DFT results

Task: estimate the r²SCAN+rVV10 result for La/Na-substituted BaZrO3 in the perovskite structure (1 Ba-site La and 1 Ba-site Na per 8 f.u.) (lowest arrangement found, stress-free, space group P-4m2) (remark: not checked against measurements).
Answer: effective coordination number of Na 8.2, maximum Na displacement from the ideal position 0.00 Å, mean distance between lanthanum and its coordinating neighbours 2.692 Å, minimum bond length around La 2.597 Å, effective coordination number of La 9.3 and maximum La displacement from the ideal position 0.00 Å